Computed values

w-GaN:Sc with Sc at 58.3% of cation sites (unstressed, disorder represented by a single Sc28Ga20N48 quasirandom cell) was studied in r²SCAN (remark: the same calculation in HSE06 missed its lab check), where its theoretical band-gap energy (counting any defect levels) equals 2.95 eV.

Ga(NMe2)3 adsorbed on bare amorphous InGaZnO4 (coverage 0.86 per nm², intact) was studied in rev-vdW-DF2//r2SCAN+rVV10 (remark: not checked against measurements; the gap nearly closes, so it's sensitive to the cell and method; one small patch, and a learned potential made the glass; counts from the monomer, though the vapour can be largely dimers; a bond of the surface opens), where its ΔE_ads (negative means binding) equals -3.58 eV.